Calculations on NiPdGaF6 (C2/c) with r²SCAN+U yield a second-order elastic constant C46 of -2.9 GPa.
Calculations on As3Mo2 (C2/m) with r2SCAN meta-GGA yield a second-order elastic constant C46 of -10.2 GPa.